HSE06 ΔSCF on r2SCAN+rVV10 geometries gives a V atom (in C6H14O3V; bonded to 3 O, and to 2 O of the surface) of the adsorbed product of the step O-H* + VO(OiPr)3 → O-VO(OiPr)2* + iPrOH on OH-terminated m-HfO2(-111) (terminal OH: 2.3 nm⁻², bridging OH: 2.3 nm⁻²) (adsorbed at an areal density of 0.76/nm²) (remark: not checked against measurements; the product may have lower forms; less sure, as electrons probably drifted into a level that the hole pulls down; less sure for a transition metal in a compound) a core-level V 2p3/2 binding-energy shift (relative to V bonded to 4 O in gaseous VO(OiPr)3) of -0.26 eV.